## FeH₂O₂, atomically thin sheet, -0.5% biaxial strain in its plane
r2SCAN+rVV10 results
largest on-site spin moment: 3.671 μB

## tungsten trisulphide (space group Pm3̄m)
GFN1-xTB (tight binding) results
average volume per atom: 25.4 Å³ per atom